Simulation summary

- CaMg2Te3 in Cmcm, No. 63: PET-OMAD-S (machine-learned potential) (remark: doubtful: the cell and its end members may not have kept one structure) ΔH_mix relative to MgTe (P63mc) and CaTe (P63mc) 45.65 meV/atom
- Ca5MgTe6 in P31m: DFT-LDA (remark: doubtful: it includes the strain energy of another functional's geometry) ΔH_mix relative to MgTe (P63mc) and CaTe (P63mc) 21.74 meV/atom
- Ca2MgTe3 in Cmcm, No. 63: optB88-vdW (remark: doubtful: it includes the strain energy of another functional's geometry) ΔH_mix relative to MgTe (P63mc) and CaTe (P63mc) 36.25 meV/atom